HSE gives Ag3InSn2(0 1 0) (space group Cmcm) (4.3 Å film) a density of electronic states g(E) within roughly 0.2 eV on either side of the Fermi level of 0.362 states/eV per atom. HISS predicts that the (001) surface of BaPdGe (space group P213) (13.5 Å film) (remark: doubtful: it includes the strain energy of another functional's geometry) has a specific surface energy of 0.89 J m⁻². r²SCAN gives W3Mo2Ni(0 1 0) (space group Amm2) (4.8 Å film) a specific surface energy of 3.37 J m⁻². GGA-PBEsol gives S on the O site (next to 1 Mn) in Sr4RuMnO8 (space group Cmmm) (1 in 16) (remark: not the ground state; doubtful) a spin polarization near the Fermi level of -48.13 %.